DFT results

| formula | symmetry | case | functional | total magnetic moment per atom [μ_B/atom] |
|---|---|---|---|---|
| Ni5Lu | P6/mmm | [0001] axis strained uniaxially by +1% | GGA-PBEsol | 0.2 |